HSE06 + one-dimensional multiphonon theory predicts that a Lu-on-Hf substitution in o-HfO2 (Pca2_1) (total magnetic moment 1 μB for q = 0 and 0 μB for q = -1) (remark: the same atoms are lower as another defect; from an extrapolated curve; near or past the s-wave limit, so it only shows fast capture; such values missed their lab check badly, and real capture can be far faster) has a hole-capture cross section of the -1 charge state at 300 K, direct multiphonon process of 1e-13 cm², a hole-capture cross section of the -1 charge state at 150 K, direct multiphonon process of 1.5e-13 cm², a hole-capture cross section of the -1 charge state at 450 K, direct multiphonon process of 8.1e-14 cm², a hole trapping coefficient at 300 K via direct multiphonon emission, trap charge state -1 prior to capture of 6.3e-07 cm³/s and an E_a(σ_p) near 300 K, q = -1 before capture of -0.01 eV. DFT (r2SCAN) predicts that polar orthorhombic (Pca21) ZrO2 with Si on 6.25% of the cation sites (Zr30Si2O64 SQS (one configuration), (111) film, in-plane strain 0% biaxial, single domain, long axis labelled 1, polarization axis labelled 3 with its sense taken from the fluorite parent) (remark: not checked against measurements; the polar phase is strongly distorted) has an effective d33 of a film clamped by its substrate, along the film normal of -4.06 pm/V.